Calculated properties

Crystal  Symmetry  Case  Functional  Surface energy [J/m2]
lanthanum titanium oxide (La₄Ti₃O₁₂)  R-3, rhombohedral  (10-11) slab, O termination above Ti  DFT (r2SCAN)  1.50
6H-perovskite Ba₃BiO₉Ru₂ (1 3 0)  -  a half layer of O termination above Ba₃BiRu₂O₃  DFT (r2SCAN)  0.83
NbCoB2  Pnma  (001) surface, ending in B over Nb  DFT (r2SCAN)  2.73
O₁₂Si₅Tl₄ (1 1 -1)  C2/c, monoclinic  Tl (out of TlSi) termination above O, O, 2 O, Si (out of TlSi) and Tl  DFT (r2SCAN)  0.66